Simulation summary

wurtzite GaN (space group P63mc), Sc on Ga's site next to a vacancy of N, charge -1, spin 1, about Cs symmetry, nucleus: Ga with 3 N at 1.99 to 2.00 Å, 2.87 Å from the atom with the most spin by DFT-HSE06 (remark: the ground state is unsure; the isotropic part lacks core polarization) -> principal value of A(⁶⁹Ga) closest to zero 681 MHz, middle principal value of A(⁶⁹Ga) by magnitude 691 MHz, ⁶⁹Ga principal hyperfine coupling constant (largest in magnitude) 761 MHz
GaAs (gallium monoarsenide), nearest-neighbor Va_As–Ga_As pair, charge 0, spin 1/2, about C1 symmetry, nucleus: Ga with 3 As at 2.43 to 2.51 Å and 1 Ga at 2.48 Å, 2.48 Å from the atom with the most spin by DFT-HSE06 (remark: the isotropic part lacks core polarization) -> principal value of A(⁶⁹Ga) closest to zero 447 MHz, middle principal value of A(⁶⁹Ga) by magnitude 451 MHz, ⁶⁹Ga principal hyperfine coupling constant (largest in magnitude) 566 MHz
beta-gallium sesquioxide (space group C2/m), nearest-neighbor F_O–Ca_Ga pair, charge +1, spin 1/2, on the O site with 3 Ga at a mean 1.91 Å and the Ga site with 6 O at a mean 2.00 Å, about C1 symmetry, nucleus: Ga with 6 O at 1.93 to 2.07 Å, 2.07 Å from the atom with the most spin by DFT-HSE06 (remark: the isotropic part lacks core polarization) -> principal value of A(⁶⁹Ga) closest to zero -42.3 MHz, middle principal value of A(⁶⁹Ga) by magnitude -43.1 MHz, ⁶⁹Ga principal hyperfine coupling constant (largest in magnitude) -44.3 MHz